compound; symmetry; method; ΔHf [eV/atom]; experimental value
KLaMgTeO6; R3; r²SCAN; -2.4; -
CsLu2Zr2N5; R-3m; r²SCAN; -1.7; -
intermetallic Ti₂Os; P-3m1, trigonal; r²SCAN; -0.5; -
Pd4Pb; I4/m; r²SCAN; -0.2; -
intermetallic ZrAl₁₂; R-3, rhombohedral; r²SCAN; -0.1; -
delafossite LuAgO₂; -; r²SCAN; -2.5; -
Zn₁₇Ti₁₅N₃₂ (zinc titanium nitride); P1, triclinic; r²SCAN; -1.0; -
Ca₂BiAlO₆ (calcium bismuth aluminum oxide); P2₁/c, monoclinic; r²SCAN+rVV10; -2.6; -
Cu2HgGeSeS3; Cm; r²SCAN; -0.4; -
AgZn₂InS₄ (silver zinc indium sulfide); I-42m, tetragonal; r²SCAN; -0.8; -
CuAlZrS₄ (copper aluminum zirconium sulfide); P4₁22, tetragonal; r²SCAN; -1.3; -
AgCuZnSiS₄; P2₁/c, monoclinic; HSE; -0.6; -
NiRu₇B₁₆ (nickel ruthenium boride); Imm2, orthorhombic; r²SCAN; -0.2; -
RbSr₇Cu₄(AsO₄)₇(SO₄); Pm, monoclinic; r²SCAN+U; -2.1; -
TiO(NO₃)₂; Fdd2, orthorhombic; r²SCAN+U+rVV10; -1.1; -
Ti3Cu2Ga; Fd-3m; r²SCAN; -0.2; -
intermetallic Au₂Sn₃; P6₃/mmc, hexagonal; r²SCAN; -0.1; -
ordered In₀.₅Al₀.₅Br₂; Pnna, orthorhombic; r²SCAN; -1.2; -
LiCaB₉ (lithium calcium boride); P4/mmm, tetragonal; r²SCAN; -0.4; -
Cs₂ThO₃ (cesium thorium oxide); Cmcm, orthorhombic; r²SCAN+rVV10; -2.7; -
3R graphite (C); -; r²SCAN+D4; 0.0; C (diamond, Fd-3m): formation enthalpy 0.0197 eV/atom (298 K, calorimetry)
intermetallic ScZn; Pm-3m, cubic; r²SCAN; -0.4; -
Ti2Pb2N; P-3m1; r²SCAN; -0.8; -
Mg₄Sc₅In₃S₁₆ (magnesium scandium indium sulfide); P2, monoclinic; r²SCAN+rVV10; -1.7; -